Simulation summary

Q: What does GGA-PBEsol give for tungsten interfacial diffusion at the coincidence-lattice interface of Mo(110) against Ti-terminated TiN(111) (near-coincidence 14:13 cell, rotated through 0.8°, TiN layer under 0.2% and -2.7% in-plane strain) (remark: the same calculation in r2SCAN missed its lab check; an idealized interface)?
A: The migration barrier of the pair of substitutional W and a vacancy on Mo sites (along [-111]) is 1.36 eV and the migration barrier of the pair of substitutional W and a vacancy on Mo sites (along [1-12]) is 1.36 eV.